GGA-PBEsol predicts that Ga$_5$PtZr$_3$ in P$\bar{6}$2m, no. 189 has an electronic DOS in a window of about ±0.2 eV centered on the Fermi energy of 0.551 states/eV per atom.

r2SCAN meta-GGA gives Co2Ni3Pd3 in P2/m (-2% uniaxial strain along [010]) an electronic DOS in a window of about ±0.2 eV centered on the Fermi energy of 0.955 states/eV per atom, a spin polarization near the Fermi level of -72.89 % and a largest on-site spin moment of 2.030 Bohr magnetons.

vdW-DF-cx predicts that CuAg$_7$ in P4/mmm, no. 123 (-1% (110) biaxial strain) has an electronic DOS in a window of about ±0.2 eV centered on the Fermi energy of 0.276 states/eV per atom.

HSE12 predicts that MoZr$_2$C$_2$ in P$\bar{6}$m2, no. 187 has an electronic DOS in a window of about ±0.2 eV centered on the Fermi energy of 0.258 states/eV per atom.

vdW-DF3-opt1 predicts that Zn$_7$Ru in Fm$\bar{3}$m, no. 225 (uniaxially strained by +2% along [001]) has an electronic DOS in a window of about ±0.2 eV centered on the Fermi energy of 0.490 states/eV per atom.

rSCAN gives W$_2$TaB$_4$ in Immm, no. 71 (sheared by +3.38% between the [100] and [010] axes) an electronic DOS in a window of about ±0.2 eV centered on the Fermi energy of 0.299 states/eV per atom, an elastic strain energy of 9.170 meV per atom and a σ$_{shear}$ of 8.810 GPa.

HSE06 hybrid DFT gives Pt$_2$Si$_3$ in P6$_3$/mmc, no. 194 (biaxially strained by +3% in the (10$\bar{1}$0) plane, cell otherwise fixed) an electronic DOS in a window of about ±0.2 eV centered on the Fermi energy of 0.236 states/eV per atom.

v2-sregTM predicts that VTaSiC3 in P3m1 (+1% uniaxial strain along [1-100]) has an electronic DOS in a window of about ±0.2 eV centered on the Fermi energy of 0.463 states/eV per atom.

r2SCAN meta-GGA gives CuPb$_2$O$_2$Cl$_2$ in I4/mmm, no. 139 an electronic DOS in a window of about ±0.2 eV centered on the Fermi energy of 0.140 states/eV per atom.

vdW-DF2 gives In$_2$CuAu$_2$Ag in P3m1, no. 156 an electronic DOS in a window of about ±0.2 eV centered on the Fermi energy of 0.268 states/eV per atom.

r2SCAN meta-GGA predicts that CoRuMoNb in F$\bar{4}$3m, no. 216 (remark: doubtful: the run may have ended in a false, metastable or unconverged electronic or spin state) has an electronic DOS in a window of about ±0.2 eV centered on the Fermi energy of 1.508 states/eV per atom, a mean Fermi speed of 1.832 10⁵ m/s and a largest on-site spin moment of 0.081 Bohr magnetons.

PBEsol+SOC gives Nb$_3$Si$_2$ in P4/mbm, no. 127 an electronic DOS in a window of about ±0.2 eV centered on the Fermi energy of 0.711 states/eV per atom.